DFT results

When triclinic WFeCa2O6 [#2] is calculated with r2SCAN+U shifted to the HSE06 gap, the refractive index at 589 nm at 41° to the c axis is 2.28, the refractive index at 589 nm in a direction 51° from the b axis is 2.43 and the RI at 589 nm (vibration direction 43° from a) is 2.56.